Compound & Space group & Case & Functional & Remark & Surface energy per unit area [J/m2] \\
\hline
PdSi3P4 & I-42m & (102) surface, ending in PdSi3P4 over PdSi3P4 & DFT (r2SCAN) & - & 0.6 \\
gallium chromium tantalum oxide (GaCrTaO$_{6}$) & P4$_{2}$nm & (100)-oriented surface, outermost layer 3 O, subsurface GaCrTa & DFT (r2SCAN) & - & 1.0 \\
strontium zinc nickel fluoride (SrZnNiF$_{6}$) & P$\bar{3}$1c & (10$\bar{1}$2)-oriented surface, outermost layer 2 F, subsurface 2 F and ZnNi & r²SCAN+U & - & 0.6 \\
Ti$_{4}$CO(110) slab & I4$_{1}$md & outermost layer 2 Ti, subsurface CO & DFT (r2SCAN) & - & 2.9 \\
calcium palladium germanide (Ca$_{2}$PdGe$_{3}$) & P6/mmm & (10$\bar{1}$0)-oriented surface, outermost layer a half layer of Ca, subsurface PdGe & DFT (r2SCAN) & - & 1.3 \\
Sr$_{3}$AsN(121) slab & Pnma & outermost layer 4 Sr, subsurface Sr & r²SCAN+rVV10 & The ionisation energy lies outside the usual range, so it may be wrong & 0.8 \\
BiInS3 & Pnma & (103) surface, ending in S over 3 S & r²SCAN+rVV10 & - & 0.4 \\
UPd2Ga(100) slab & Pnma & terminated by U over Ga & DFT (r2SCAN) & - & 1.4 \\
barium aluminum phosphide (Ba$_{3}$Al$_{3}$P$_{5}$) & R$\bar{3}$c & (0001)-oriented surface, outermost layer 3 Ba, subsurface 3 P & r²SCAN+rVV10 & - & 0.8 \\
Ba2MgReO6 & Fm-3m & (111) surface, ending in half a plane of Mg over BaO3 & DFT (r2SCAN) & - & 1.1 \\
calcium nitride (CaN$_{2}$) & I4/mmm & (001)-oriented surface, outermost layer N, subsurface Ca & DFT (r2SCAN) & - & 0.7 \\
cesium molybdenum sulfide (Cs$_{2}$MoS$_{4}$) & Pnma & (101)-oriented surface, outermost layer 2 S, subsurface Cs & r²SCAN+rVV10 & - & 0.3 \\
C$_{12}$H$_{6}$Li$_{2}$O$_{4}$(111) slab & P2$_{1}$/c & outermost layer O (out of HC$_{3}$O), subsurface 2 H, HC$_{3}$ (out of HC$_{3}$O) and H & r²SCAN+rVV10 & - & 0.3 \\
silver titanium oxide (Ag$_{2}$TiO$_{3}$) & C2/c & (110)-oriented surface, outermost layer a half layer of Ag, subsurface O & DFT (r2SCAN) & - & 0.8 \\
potassium erbium telluride (KErTe$_{2}$) & R$\bar{3}$m & (0001)-oriented surface, outermost layer a half layer of K, subsurface Te & r²SCAN+rVV10 & - & 0.5 \\
NpO$_{2}$F$_{2}$(0001) slab & R$\bar{3}$m & outermost layer O, subsurface NpF$_{2}$ & r²SCAN+rVV10 & - & 0.1 \\